First-principles data

Y2Zr2N3 (R-3m, #166), rich: N / r²SCAN / surface energy of the lowest termination of the easiest face at the N-rich limit 1.19 J/m²
ilmenite NaBiO3 (R-3) / QSGW / least direct gap by QSGW 4.37 eV
MnSn15O32 (Fmmm, #69) / r2SCANh / volume 11.8 Å³/atom
AgGa2PSe2 (I-4m2, #119) / r2SCAN+rVV10 / density 5.26 g/cm³ / energy above competing phases 24 meV/atom / cohesive energy 3.52 eV/atom